First-principles data

## amorphous SiO2 with 4.1 OH per nm², band of the bend of OH bonded to Si (mixed with the Si-O stretch of OH bonded to Si; motion of the slab's own bonds; the 3rd highest in wavenumber of 3 such; one mode per cell) at the reacting site after the step O-H* + SiH3(NiPr2) → O-SiH3* + HNiPr2, 1.5 nm² cell
DFT (PBEsol) results
remark: not checked against measurements; one small patch, and a learned potential made the glass; the product may have lower forms; rough, from few k-points
infrared intensity (per cell, summed over both in-plane directions): 360 km/mol